Computed values

(101) surface of α-cristobalite SiO2 with 4.9 Q³ silanols/nm², band of the umbrella of CH3 bonded to N (4 modes per cell) at the reacting site after the step Hf-O-H* + SiH(NMe2)3 → Hf-O-SiH(NMe2)2* + HNMe2 (earlier: HfCl4 binds at O-H and loses Cl as HCl, then H2O replaces the grafted group's Cl with OH, releasing HCl (three times)), slab model with a cell area of 1.6 nm²
functional: rev-vdW-DF2
remark: not checked against measurements; the product may have lower forms
integrated IR absorption intensity per cell, polarised along the surface normal: 0.9 km/mol